First-principles data

| compound | space group | method | result |
|---|---|---|---|
| Y2IrPd3Ge4 | P-4m2 | DFT-r2SCAN | plasma energy 4.61 eV; Fermi-surface rms average of v_F 5.50 ×10⁵ m/s; resistivity–mean free path product (ρλ) 13.4 ×10⁻¹⁶ Ω m²; smallest principal plasma frequency 4.18 eV; ω_p,max 4.81 eV; electrical resistivity times electron mean free path (ρ·λ) for transport along the best axis 12.1 ×10⁻¹⁶ Ω m² |
| Li15Pd4 | I-43d, no. 220 | DFT-r2SCAN | plasma energy 3.08 eV; Fermi-surface rms average of v_F 4.45 ×10⁵ m/s; resistivity–mean free path product (ρλ) 24.3 ×10⁻¹⁶ Ω m² |
| Mn3N4 | Pnma, no. 62 | DFT-r2SCAN | plasma energy 1.43 eV; Fermi-surface rms average of v_F 1.95 ×10⁵ m/s; resistivity–mean free path product (ρλ) 50.4 ×10⁻¹⁶ Ω m²; smallest principal plasma frequency 1.12 eV; ω_p,max 1.71 eV; electrical resistivity times electron mean free path (ρ·λ) for transport along the best axis 37.2 ×10⁻¹⁶ Ω m² |
| CrHf3S6 | R-3 | DFT-r2SCAN | plasma energy 2.27 eV; Fermi-surface rms average of v_F 3.85 ×10⁵ m/s; resistivity–mean free path product (ρλ) 39.7 ×10⁻¹⁶ Ω m²; smallest principal plasma frequency 0.59 eV; ω_p,max 2.75 eV; electrical resistivity times electron mean free path (ρ·λ) for transport along the best axis 27.2 ×10⁻¹⁶ Ω m² |
| CaCoSi3 | Cmmm, no. 65 | DFT-r2SCAN | plasma energy 4.12 eV; Fermi-surface rms average of v_F 4.67 ×10⁵ m/s; resistivity–mean free path product (ρλ) 14.7 ×10⁻¹⁶ Ω m²; smallest principal plasma frequency 3.10 eV; ω_p,max 5.06 eV; electrical resistivity times electron mean free path (ρ·λ) for transport along the best axis 10.0 ×10⁻¹⁶ Ω m² |
| LuFe6Sn6 | P6/mmm, no. 191 | DFT-r2SCAN | plasma energy 2.47 eV; Fermi-surface rms average of v_F 3.10 ×10⁵ m/s; resistivity–mean free path product (ρλ) 26.9 ×10⁻¹⁶ Ω m²; smallest principal plasma frequency 2.30 eV; ω_p,max 2.77 eV; electrical resistivity times electron mean free path (ρ·λ) for transport along the best axis 25.1 ×10⁻¹⁶ Ω m² |
| Ca3Au9Ga2 | Pnnm, no. 58 | DFT-r2SCAN | plasma energy 4.13 eV; Fermi-surface rms average of v_F 6.47 ×10⁵ m/s; resistivity–mean free path product (ρλ) 19.8 ×10⁻¹⁶ Ω m²; smallest principal plasma frequency 3.56 eV; ω_p,max 4.69 eV; electrical resistivity times electron mean free path (ρ·λ) for transport along the best axis 15.6 ×10⁻¹⁶ Ω m² |
| PrCuGa3 | I4mm, no. 107 | DFT-r2SCAN | plasma energy 4.95 eV; Fermi-surface rms average of v_F 7.91 ×10⁵ m/s; resistivity–mean free path product (ρλ) 17.7 ×10⁻¹⁶ Ω m²; smallest principal plasma frequency 4.22 eV; ω_p,max 5.27 eV; electrical resistivity times electron mean free path (ρ·λ) for transport along the best axis 16.2 ×10⁻¹⁶ Ω m² |
| La9InSn2 | P4/mmm, no. 123 | DFT-r2SCAN | plasma energy 3.26 eV; Fermi-surface rms average of v_F 3.41 ×10⁵ m/s; resistivity–mean free path product (ρλ) 17.0 ×10⁻¹⁶ Ω m²; smallest principal plasma frequency 3.11 eV; ω_p,max 3.34 eV; electrical resistivity times electron mean free path (ρ·λ) for transport along the best axis 16.2 ×10⁻¹⁶ Ω m² |
| LaCoCu | P2_1/c, no. 14 | DFT-r2SCAN | plasma energy 2.10 eV; Fermi-surface rms average of v_F 2.13 ×10⁵ m/s; resistivity–mean free path product (ρλ) 25.8 ×10⁻¹⁶ Ω m²; smallest principal plasma frequency 1.97 eV; ω_p,max 2.17 eV; electrical resistivity times electron mean free path (ρ·λ) for transport along the best axis 24.4 ×10⁻¹⁶ Ω m² |
| HfFe4Ir | F-43m, no. 216 | DFT-r2SCAN | plasma energy 3.42 eV; Fermi-surface rms average of v_F 3.00 ×10⁵ m/s; resistivity–mean free path product (ρλ) 14.0 ×10⁻¹⁶ Ω m²; spin polarization of the current 21 % |
| RhIr2InB | P4/mmm, no. 123 | DFT-r2SCAN | plasma energy 3.72 eV; Fermi-surface rms average of v_F 3.80 ×10⁵ m/s; resistivity–mean free path product (ρλ) 14.0 ×10⁻¹⁶ Ω m²; smallest principal plasma frequency 3.60 eV; ω_p,max 3.77 eV; electrical resistivity times electron mean free path (ρ·λ) for transport along the best axis 13.9 ×10⁻¹⁶ Ω m² |